According to r²SCAN+rVV10, K3Bi2Cl9 (P321, trigonal) has a magnetization M of 0.00 μ_B/atom.
At the r2SCAN meta-GGA level, K2MnPF (P4/nmm, tetragonal) shows a calculated density of 2.76 g/cm3, an E_hull (compound itself excluded from the hull) of 32 meV/atom and an atomisation energy per atom of 3.40 eV atom⁻¹.
At the r²SCAN+D4 level, SbOCl7 (Cm, monoclinic) shows a calculated band gap of 1.81 eV.
According to HSEsol, AcCuMgS3 (Cmcm) has a calculated band gap of 1.84 eV.
According to r2SCAN meta-GGA, Na2LiScSb2 (P-4m2) has a cell volume per atom of 27.1 Å³/atom.
According to r2SCAN meta-GGA, PbGeS3 (P21/c, monoclinic) has a calculated density of 4.80 g/cm3, an E_hull (compound itself excluded from the hull) of -13 meV/atom and an atomisation energy per atom of 3.66 eV atom⁻¹. When it is measured, the density is 5.05 g/cm³ (monoclinic).
According to GGA-PBE, YAgSn (P-62m, hexagonal) has a magnetization M of 0.00 μ_B/atom.
At the r2SCAN meta-GGA level, TiVFe2Co4 (P4/mmm, tetragonal) shows a maximum local magnetic moment of 3.16 μB, a saturation magnetization of 1.51 T, an absolute DOS spin polarization at E_F of 60 % and a ferromagnetic stabilization energy relative to the lowest competing magnetic order of 145 meV per magnetic atom.
According to r²SCAN+U, NaNiF3 (Pnma) has a calculated band gap of 5.12 eV.
According to GGA-PBE, Ta5W3Mo4N4 (P4mm, tetragonal) has a ΔE_f of -0.58 eV atom⁻¹.
At the r2SCAN meta-GGA level, AuSbTe (C2/m, monoclinic) shows a magnetization M of 0.00 μ_B/atom.
According to r²SCAN+rVV10, GdCBr (C2/m) has a ΔE_f of -1.27 eV atom⁻¹.
According to GGA-PBE, CsNbCl3 (P63/mmc, hexagonal) has a maximum local magnetic moment of 1.85 μB and a saturation magnetization of 0.22 T.
According to HSE06 hybrid DFT, Lu2CdO4 (Fd-3m, cubic) has a calculated band gap of 3.81 eV.
At the r2SCAN meta-GGA level, RhPdCd2H (P4/mmm, tetragonal) shows a bulk elastic modulus of 131 GPa.
According to r²SCAN+rVV10, KCuP2S6 (P1, triclinic) has a cell volume per atom of 21.5 Å³/atom.
According to r²SCAN+U, FeRe3O12 (I4132, cubic) has a cell volume per atom of 33.0 Å³/atom.
According to r²SCAN+U, NiNbO3F (Cc, monoclinic) has a magnetization M of 0.00 μ_B/atom.
According to a learned potential, on a structure that the potential relaxed and DFT didn't, LiFe5Rh2N2 (I4/mmm) has a volume after relaxation with a machine-learning interatomic potential instead of DFT of 11.12 Å³/atom, a MLIP formation energy (MLIP-relaxed structure, no DFT relaxation) of -0.111 eV atom⁻¹ and a machine-learned force field energy above the hull of competing phases (MLFF-optimised geometry, not optimised by DFT) of 53 meV/atom.
At the optB86b-vdW level, Tl2AgAuS2 (P-1, triclinic) shows a magnetization M of 0.00 μ_B/atom.
At the r2SCAN meta-GGA level, GdPdP (P63/mmc, hexagonal) shows a cell volume per atom of 19.2 Å³/atom.
At the r2SCAN meta-GGA level, SrPt2Cu2Si4 (P42mc, tetragonal) (spin polarization neglected) shows a cell volume per atom of 16.4 Å³/atom.
At the HSE06 with 15% exact exchange level, orthorhombic perovskite lanthanum chromium oxide (share: 15) shows an E_g (HSE06, α = 15%) of 3.21 eV. In the lab, LaCrO3 (Pnma) shows an optical gap of 3.4 eV (orthorhombic, optical measurement).
At the GGA-PBE level, KBaVS4 (P21/m) shows a calculated density of 2.84 g/cm3, an E_hull (compound itself excluded from the hull) of -28 meV/atom and an atomisation energy per atom of 4.32 eV atom⁻¹.